methylated amorphous SiO2 as a model for SiOCH, with 2.8 Si–CH3 nm⁻² and 1.4 OH nm⁻², reaction O-H* + SiH3Cl → O-SiH2Cl* + H2, supercell area 1.45 nm², p_gas = 10 Pa; transition-state theory on rev-vdW-DF2//r²SCAN+rVV10 (remark: this method missed its lab check on sticking probabilities; one patch of a glass that a learned potential made; the slab may have a lower form; with estimated vibrations); log10[k(250 °C)/s⁻¹] for the adsorbed precursor state reacting: -2.1
a-Si3N4 with 4.3 NH2/nm² and 4.3 NH/nm², reaction RuO4 → RuO4* (in which the surface's Si-N bond parts) at a full inhibitor layer of hexafluoroacetylacetone (enol) (bound by Hhfac + NH2* → C5HO2F6* + NH3; 1.7 per nm²), less one molecule per cell,, supercell area 1.16 nm², p_gas = 10 Pa; transition-state theory on optB88-vdW//r²SCAN+rVV10 (remark: not checked against measurements; a structure isn't fully relaxed; from a constrained structure, not a true saddle; its edge-sharing tetrahedra may be unusually reactive; one patch of a glass that a learned potential made; the slab has a lower form; with estimated vibrations); log10[k(250 °C)/s⁻¹] for the adsorbed precursor state reacting: -21.0
OH-terminated amorphous HfO2 (6.7 OH nm⁻²), reaction O-H* + HfCp(OMe)3 → O-Hf(OMe)3* + CpH (HfCp(OMe)3 = (cyclopentadienyl)trimethoxohafnium), supercell area 1.19 nm², p_gas = 10 Pa; transition-state theory on ωB97M-V//r²SCAN+rVV10 (remark: r2SCAN+rVV10 missed its lab check on sticking probabilities; one patch of a glass that a learned potential made; with estimated vibrations); log10[k(250 °C)/s⁻¹] for the adsorbed precursor state reacting: 0.0
OH-terminated amorphous Al2O3 (7.2 OH nm⁻²), reaction [C11H19O2]* + Mo(CO)6 → [C11H19O2]Mo(CO)5* + CO at a full inhibitor layer of 2,2,6,6-tetramethyl-3,5-heptanedione (enol) (bound by Hthd + OH* → C11H19O2* + H2O; 1.8 per nm²), less one molecule per cell,, supercell area 1.11 nm², p_gas = 10 Pa; transition-state theory on ωB97M-V//r²SCAN+rVV10 (remark: not checked against measurements; one patch of a glass that a learned potential made; the slab has a lower form; with estimated vibrations); log10[k(250 °C)/s⁻¹] for the adsorbed precursor state reacting: -6.4
bare Ru(0001), reaction HfCp(OMe)3 → Hf(C5H5)(OMe)2* + OMe* (HfCp(OMe)3 = (cyclopentadienyl)trimethoxohafnium) at a full inhibitor layer of butanethiol (bound by BuSH → C4H9S* + ½ H2; 5.7 per nm²), less one molecule per cell,, 1.57 nm² cell, gas at 10 Pa; transition-state theory on rev-vdW-DF2//r²SCAN+rVV10 (remark: not checked against measurements; from a constrained structure, not a true saddle; with estimated vibrations); log10[k(250 °C)/s⁻¹] for the adsorbed precursor state reacting: -25.9